DFT results

formula & system & theory & remark & result \\
\hline
interstitial O near the Al$_2$O$_3$/Al$_{0.25}$Ga$_{0.75}$N(0001) interface & 5.9 Å into the Al0.25Ga0.75N from interface 1, the Ga face, (0001), of Al0.25Ga0.75N against Al2O3, bonded to 1 Al + 3 Ga at charge +2, bonded to 1 Al + 2 Ga at charge -2 & HSE06 hybrid DFT & one site in one model; a metastable level; includes a wider rearrangement of the stack; the defect moves or rebonds away from this site; this method missed its lab check & transition level above valence band of Al0.25Ga0.75N (+2/+1) 1.60 eV; transition level below conduction band of Al0.25Ga0.75N (+2/+1) 2.12 eV; transition level above valence band of amorphous Al2O3 (+2/+1) 1.80 eV; transition level below conduction band of amorphous Al2O3 (+2/+1) 3.64 eV; transition level above valence band of Al0.25Ga0.75N (+1/0) 1.59 eV; transition level below conduction band of Al0.25Ga0.75N (+1/0) 2.13 eV \\
an O vacancy with 2 N in place of 2 O beside it near the interface of amorphous HfO2 on amorphous In2O3 & 1.3 Å into the amorphous In2O3 from interface 1 & TASK & one site in one model; the glass itself may hold the carrier; the defect moves or rebonds away from this site; an unsure charge correction; the same calculation in HSE06 missed its lab check & transition level above valence band of amorphous In2O3 (+6/+5) 1.06 eV; transition level above valence band of amorphous In2O3 (+5/+2) 1.17 eV \\